Within DFT-r2SCAN, Nb8Ru (space group I4/mmm) (remark: metallic, and in good metals electrons carry most of the heat) is found to have a bulk over shear modulus of 4.00, a longitudinal sound speed of 5.35 km/s, a transverse sound speed of 2.32 km/s, a mean sound speed of 2.62 km/s, a Debye temperature of 301 K and a minimum lattice thermal conductivity of 0.83 W/(m K).